Calculated properties

boron arsenide (Fmm2, #42)
functional: r²SCAN
calculated minimum vertical band gap: 0.853 eV
lab value: BAs (F-43m): smallest direct gap 4.12 eV (298 K, ellipsometry)

ruthenium tetroxide (C2/c, #15), under 6 GPa
functional: rev-vdW-DF2
calculated minimum vertical band gap: 2.150 eV

AlBN2 (P-4m2), +3.6% shear strain between [100] and [001]
functional: LDA
calculated minimum vertical band gap: 2.949 eV

GaCsBrF2 (Imm2, #44)
functional: r²SCAN
calculated minimum vertical band gap: 3.637 eV